DFT results

r2SCAN predicts that a (211)-oriented orthorhombic Sc₂B₃C surface in Pmma has an electron work function of 3.78 eV. r2SCAN gives the (011) surface of YIrZn in Cmcm an electron work function of 3.45 eV. r2SCAN predicts that a (001)-oriented orthorhombic W₂SiB₂ surface in Pmmn has an electron work function of 4.65 eV. r2SCAN predicts that a (110)-oriented cubic TiVMnFe surface in F-43m has an electron work function of 4.45 eV. r2SCAN gives the (110) surface of Heusler MgNi2In in Fm-3m (no spin) an electron work function of 4.28 eV. r2SCAN+rVV10 predicts that a (0001)-oriented rhombohedral BaThAl surface in R-3m has an electron work function of 2.87 eV. r2SCAN gives a (110)-oriented orthorhombic BaNi₂P₄ surface (non-spin-polarized) an electron work function of 2.61 eV. r2SCAN predicts that a (110)-oriented cubic Y₂AuAl surface in Fm-3m has an electron work function of 3.71 eV.